First-principles data

TaCuS2 [P63mc] was studied in GGA-PBE, where its E_form equals -0.8 eV per atom.

Within GGA-PBEsol, In3AlN2Sb2 [#25] is found to have an a-axis lattice constant of 3.300 Å, a lattice parameter b of 4.289 Å, a c of 12.39 Å, a D_calc of 6.089 g/cc, an average nearest-neighbor distance ⟨dNN⟩ of 2.268 Å and a mean interatomic distance between nitrogen and its 2 nearest neighbouring atoms of 2.015 Å.